Computed values

The (013) surface of Zn11La3 in Immm was studied in r2SCAN+rVV10, where its work function equals 3.1 eV.